Calculated properties

silanol-terminated SiO2 (α-cristobalite, (101) face) with 4.9 single ≡Si–OH sites per nm², O atom (in ClMoO2; bonded to Mo; accepting an H bond from O; one of 2 alike) of the adsorbed product of the step O-SiMe3* + MoO2Cl2 → O-MoO2Cl* + SiMe3Cl (earlier: SiMe3(NMe2) binds at O-H and loses NMe2 as HNMe2), coverage = 0.61/nm2 by r2SCAN ΔSCF on r2SCAN+rVV10 geometries (remark: its lab check passed, but had no case like this; the product may have lower forms) -> core-level O 1s binding energy (from the vacuum level of the adsorbate-free surface, calibrated to one measured line) 537.22 eV, core-level O 1s binding-energy shift (relative to the substrate's own line) -0.75 eV, initial-state part of the O 1s shift (relative to the substrate's own line) 0.60 eV, final-state (screening) part of the O 1s shift (relative to the substrate's own line) -1.35 eV